Simulation summary

strontium stannate (SrSnO3) (space group Imma, No. 74), under 2.5 GPa pressure
functional: hybrid DFT (HSE06)
distance from O to its farthest first-shell neighbor: 2.046 Å
ΔV/V: -1.468 %

paramontroseite vanadium dioxide, -1.6% (010) biaxial strain
functional: DFT (r2SCAN)
distance from O to its farthest first-shell neighbor: 2.075 Å
lattice strain perpendicular to the (010) planes: 0.323 %

calcium ferrite-type CaAl2O4 (space group Pnma)
functional: DFT (r2SCAN)
distance from O to its farthest first-shell neighbor: 1.988 Å

YLuH2O2S2 (space group Pm), +2.4% biaxial strain in the (001) plane
functional: DFT (r2SCAN)
distance from O to its farthest first-shell neighbor: 0.973 Å
lattice strain perpendicular to the (001) planes: -1.886 %

Ca2MnO3 (space group Immm, No. 71), uniaxial strain ∥ [010]: +3.6%
functional: DFT (r2SCAN)
distance from O to its farthest first-shell neighbor: 2.446 Å
mean strain normal to the load axis: -0.748 %

FeSeO (space group P21/c), at 15 GPa
functional: hybrid DFT (HSE06)
distance from O to its farthest first-shell neighbor: 2.057 Å
ΔV/V: -7.967 %

HfTi3O8 (space group Immm), +0.8% uniaxial strain along [100]
functional: hybrid DFT (HSE06)
distance from O to its farthest first-shell neighbor: 2.069 Å
mean strain normal to the load axis: -0.266 %

WSe3O12 (space group C2, No. 5), uniaxial strain ∥ [001]: -2%
functional: hybrid DFT (HSE06)
distance from O to its farthest first-shell neighbor: 1.909 Å
mean strain normal to the load axis: 0.480 %

CsNa2TaSe3O (space group Cm), at 2 GPa
functional: hybrid DFT (HSE06)
distance from O to its farthest first-shell neighbor: 1.781 Å
ΔV/V: -10.12 %

Ba3SrNi4O8 (space group Imm2, No. 44)
functional: DFT (r2SCAN)
distance from O to its farthest first-shell neighbor: 1.888 Å

IrMoO5 (space group Amm2, No. 38)
functional: DFT (r2SCAN)
distance from O to its farthest first-shell neighbor: 2.064 Å

C18H16O4S2 (space group P2_1/c, No. 14), under 4 GPa pressure
functional: HSE06+D3
distance from O to its farthest first-shell neighbor: 1.416 Å
ΔV/V: -17.48 %

oxygen (O) (space group C2/m, No. 12), under 4.5 GPa pressure
functional: r²SCAN+D3(BJ)
distance from O to its farthest first-shell neighbor: 1.220 Å
ΔV/V: -14.29 %

H-type La2Si2O7 (space group P-1), -0.8% uniaxial strain along [010]
functional: DFT (r2SCAN)
distance from O to its farthest first-shell neighbor: 1.668 Å
mean strain normal to the load axis: 0.117 %

C2H18CdN2O12S2 (space group P-1, No. 2)
functional: HSE06+D3
distance from O to its farthest first-shell neighbor: 1.480 Å

lanthana (La2O3) (space group Pnma, No. 62), -1% (100) biaxial strain
functional: DFT (r2SCAN)
distance from O to its farthest first-shell neighbor: 2.764 Å
lattice strain perpendicular to the (100) planes: 0.899 %

C18H8N4O2 (space group C2/m, No. 12), under 2 GPa pressure
functional: HSE06+D3
distance from O to its farthest first-shell neighbor: 1.227 Å
ΔV/V: -9.124 %

C2H6N10O2 (space group P-1), -1% biaxial strain in the (001) plane
functional: HSE06+D3
distance from O to its farthest first-shell neighbor: 1.303 Å
lattice strain perpendicular to the (001) planes: 0.232 %

Ba2HfOS3 (space group Immm, No. 71), +1% (001) biaxial strain
functional: hybrid DFT (HSE06)
distance from O to its farthest first-shell neighbor: 2.078 Å
lattice strain perpendicular to the (001) planes: -0.513 %

SrV10O15 (space group Cmce), +1% uniaxial strain along [010]
functional: DFT (PBEsol)
distance from O to its farthest first-shell neighbor: 2.176 Å
mean strain normal to the load axis: -0.433 %

C5H10N2O6 (space group P2_1, No. 4), under 2 GPa pressure
functional: r²SCAN+D3(BJ)
distance from O to its farthest first-shell neighbor: 1.265 Å
ΔV/V: -8.913 %

ferberite (iron(II) tungstate) (space group P2/c, No. 13), +1.5% (001) biaxial strain
functional: DFT (r2SCAN)
distance from O to its farthest first-shell neighbor: 2.138 Å
lattice strain perpendicular to the (001) planes: -1.102 %

SiGe5O12 (space group Cm, No. 8), under 1.5 GPa pressure
functional: DFT (r2SCAN)
distance from O to its farthest first-shell neighbor: 1.762 Å
ΔV/V: -4.205 %

Cs2PbO2 (space group P-1)
functional: DFT (r2SCAN)
distance from O to its farthest first-shell neighbor: 2.268 Å